DFT results

pair of bare Cu(111) and, as its reference, amorphous HfO2 with 6.7 OH/nm², initial uptake of MoO2Cl2 after the inhibitor butylphosphonic acid (100 Pa; a layer with a one-molecule gap in each cell wherever it stays), at 10 Pa precursor; transition-state theory on optB88-vdW//r2SCAN+rVV10 (no better than guessing on published processes) (remark: r2SCAN+rVV10 missed its lab check on sticking probabilities; first steps on ideal surfaces, not a film's selectivity; one patch of a glass that a learned potential made; the limits are for a further step that takes 1 s or no time; this approach missed its lab check on selectivity; uptake on Cu(111) is rough; uptake on HfO2 is rough); log10 uptake-rate ratio, Cu(111) over HfO2, at 250 °C (lower bound) -9.4; log10 uptake-rate ratio, Cu(111) over HfO2, at 400 °C (lower bound) -10.7; log10 uptake-rate ratio, Cu(111) over HfO2, at 550 °C (lower bound) -11.2; upper bound of log_10(r_Cu(111)/r_HfO2), r = uptake rate, at 250 °C -2.7; upper bound of log_10(r_Cu(111)/r_HfO2), r = uptake rate, at 400 °C -1.9; upper bound of log_10(r_Cu(111)/r_HfO2), r = uptake rate, at 550 °C -1.5